Computed values

Crystal; Symmetry; Case; Theory; Remark; Result
In₃Al₃SbP₂As₃; P31m; -; PBE; -; ΔH_f -0.31 eV/atom
In₄Sb₃As; P4̄3m; -; revPBE; -; volume 35.7 A^3/atom
zincblende SiGe; F4̄3m; (110) slab, 7.9 Å film, hydrogen-capped; r²SCAN; -; ionization energy 4.71 eV
In₅Al₃P₇As; Cm; In-site Pb (site 1 of 4), 20% Pb; HSEsol; doubtful; "M_tot per cell 0.111 μ_B; max. atomic spin moment m_s 0.015 μ_B"